First-principles data

When a sheet of PbAt2 (bilayer, parallel stacking, At over Pb) is calculated with r2SCAN+rVV10+SOC, the adhesion energy between the two layers is 0.215 J m-2.